First-principles data

1. Ba2 O5 Zr2 [Imma]: r²SCAN atomic volume 16.6 Å3/atom
2. Ba1 Bi2 Sb1 [C2/m]: r2SCAN+rVV10 absorptive part of the interband relative permittivity at 0.5 eV 33, absorptive part of the interband relative permittivity at 0.75 eV 32, absorptive part of the interband relative permittivity at 1 eV 27, absorptive part of the interband relative permittivity at 1.25 eV 31, absorptive part of the interband relative permittivity at 1.5 eV 23, absorptive part of the interband relative permittivity at 2 eV 19